First-principles data

* Rb₂AgTaSe₄ (Fddd): HSE06 hybrid DFT theoretical band gap 2.95 eV
* BeSiF₆ (R3̄): r2SCAN0 theoretical band gap 12.87 eV